Computed values

| Formula | Symmetry | Functional | Result |
|---|---|---|---|
| cesium beryllium tin selenide (Cs₂BeSnSe₄) | Fddd, orthorhombic | r2SCAN+rVV10 | ΔE_hull 28 meV/atom; cohesive energy Ec 3.51 eV/atom; density ρ 4.43 g/cm^3; DFT+SOC formation energy -1.040 eV/atom |
| Cs₄Pu₃Si₄O₁₇ | P1, triclinic | r2SCAN+U | net spin moment 0.4 Bohr magnetons per atom |
| actinium scandium chromium oxide (Ac₂ScCrO₆) | P2₁/c, monoclinic | r2SCAN+U | formation energy per atom -3.6 eV/atom |
| intermetallic AgIn₂Ga₂ | Ibam, orthorhombic | DFT-r2SCAN | nearest-neighbour Ag–Ga distance 2.72 Å; nearest-neighbour In–Ga distance 2.77 Å |
| intermetallic MnRu₂Zn | P4/mmm, tetragonal | DFT-r2SCAN | average Mn Bader charge 0.73 e; average Ru Bader charge -0.50 e; average Zn Bader charge 0.27 e |
| thallium tin chloride (TlSn₂Cl₅) | I4/mcm, tetragonal | r2SCAN+rVV10 | 6s-projected electron count per Tl site in the occupied bands 2.0; centre of gravity of the occupied Tl 6s states with respect to the top of the valence band -3.12 eV; 6p-projected electron count per Tl site in the occupied bands 0.7; 5s-projected electron count per Sn site in the occupied bands 1.9; centre of gravity of the occupied Sn 5s states with respect to the top of the valence band -4.30 eV; 5p-projected electron count per Sn site in the occupied bands 1.4 |
| intermetallic SrZrTiIr₂ | I-4m2, tetragonal | DFT-r2SCAN | nearest-neighbour Ti–Ir distance 2.64 Å; nearest-neighbour Zr–Ir distance 2.64 Å; nearest-neighbour Sr–Ir distance 3.40 Å |
| double perovskite cesium sodium scandium chloride | - | r2SCAN+rVV10 | mean Bader atomic volume of cesium 36.6 Å³; mean Bader atomic volume of sodium 8.7 Å³; mean Bader atomic volume of scandium 9.5 Å³; mean Bader atomic volume of chlorine 31.7 Å³ |
| CsK₂BP₂ | C2/c, monoclinic | r2SCAN+rVV10 | formation energy per atom -0.5 eV/atom |
| lanthanum mercury carbide (La₂HgC₂) | C2/c, monoclinic | DFT-r2SCAN | electronic DOS at the Fermi energy 0.34 per eV per atom |
| C₁₂H₂₀O₅ | C2, monoclinic | r2SCAN+SOC | valence-band spin-splitting energy 0.00 meV; conduction-band spin splitting 0.00 meV |
| BaEr2Se4 | Pnma | r2SCAN+rVV10 | stiffness matrix element C44 38.8 GPa; stiffness matrix element C55 26.8 GPa; stiffness matrix element C66 32.6 GPa |
| barium palladium uranium oxide (Ba₂PdUO₆) | C2/m, monoclinic | DFT-r2SCAN | EFG tensor eigenvalue Vzz for Ba -6.09 ×10²¹ V/m²; ηQ(Ba) 0.38; size of the Ba NMR quadrupolar coupling CQ 34.8 MHz; highest zero-field quadrupole resonance frequency of the Ba nuclei 17.8 MHz; EFG tensor eigenvalue Vzz for U 21.5 ×10²¹ V/m²; ηQ(U) 0.83 |
| La3GdCu2O8 | P4mm | r2SCAN+U | nearest-neighbour Cu–O distance 1.99 Å; nearest-neighbour Gd–O distance 2.30 Å; nearest-neighbour La–O distance 2.37 Å |
| PdAu3 | Pmmn | DFT-r2SCAN | ε2^inter(0.5 eV) 40; ε2^inter(0.75 eV) 11; ε2^inter(1 eV) 8.4; ε2^inter(1.25 eV) 13; ε2^inter(1.5 eV) 16; ε2^inter(2 eV) 14 |
| intermetallic Pd₆PtAu₅ | Cmmm, orthorhombic | DFT-r2SCAN | bulk resistivity times mean free path along the axis where the product is largest 12.7 ×10⁻¹⁶ Ω m² |
| Li(O2)4 | R-3m | DFT-r2SCAN | mean Bader atomic volume of lithium 3.1 Å³; mean Bader atomic volume of oxygen 13.3 Å³ |
| NaLaHgF6 | P3 | r2SCAN shifted to the HSE06 gap | refractive index extrapolated to infinite wavelength 1.62; clamped-ion dielectric permittivity ε(∞) 2.63; refractive index at a wavelength of 589 nm 1.64; optical birefringence (λ → ∞) 0.013; birefringence Δn at 589 nm 0.014; Abbe number 56 |
| rubidium chromium osmium oxide (RbCrOsO₆) | P312, trigonal | DFT-r2SCAN | electron DOS mass mde 13 m0; effective density of states in the conduction band at 300 K 1.2e+21 cm⁻³; gap to the next-higher conduction band in the same spin channel 0.01 eV; hole mass 3.0 m0; hole DOS effective mass 6.4 m0; Nv at 300 K 4e+20 cm⁻³ |
| C₁₆H₂₆B₂N₂O₈ | P1, triclinic | r2SCAN+rVV10 | stiffness matrix element C45 4.7 GPa; stiffness matrix element C46 -0.6 GPa; stiffness matrix element C56 -3.1 GPa |
| strontium lanthanum telluride (SrLa₆Te₈) | Fm-3m, cubic | r2SCAN+rVV10 | stiffness matrix element C11 128 GPa; stiffness matrix element C12 11.8 GPa; stiffness matrix element C44 14.4 GPa |
| lithium calcium hafnium chloride (Li₂CaHfCl₈) | P-1, triclinic | r2SCAN+rVV10 | size of the Ca NMR quadrupolar coupling CQ 2.90 MHz; highest zero-field quadrupole resonance frequency of the Ca nuclei 0.568 MHz; EFG tensor eigenvalue Vzz for Hf 16.1 ×10²¹ V/m²; ηQ(Hf) 0.57; size of the Hf NMR quadrupolar coupling CQ 1313 MHz; highest zero-field quadrupole resonance frequency of the Hf nuclei 272 MHz |
| intermetallic K₃Ag₃Bi₂ | R-3m, rhombohedral | r2SCAN shifted to the HSE06 gap+SOC | refractive index extrapolated to infinite wavelength 3.20; clamped-ion dielectric permittivity ε(∞) 10.2; refractive index at a wavelength of 589 nm 4.75; optical birefringence (λ → ∞) 0.155; birefringence Δn at 589 nm 0.750; energy at which direct absorption first reaches 1 per micrometre 1.20 eV |
| Dy₂Cu(SO₄)₂(TeO₃)₂ | P-1, triclinic | r2SCAN+U | EFG tensor eigenvalue Vzz for S -1.79 ×10²¹ V/m²; ηQ(S) 0.92; size of the S NMR quadrupolar coupling CQ 3.00 MHz; highest zero-field quadrupole resonance frequency of the S nuclei 1.70 MHz |